Simulation summary

Crystal & Case & Functional & Remark & Shortest bond from adsorbate Zr to surface Ru [angstrom] \\
\hline
cyclopentadienyl tris(dimethylamido)zirconium on clean Ru(0001) & adsorbed as the whole molecule, 0.99 per square nanometre & rev-vdW-DF2 & partly dissociated, with a bond stretched by over 18% & 2.74 \\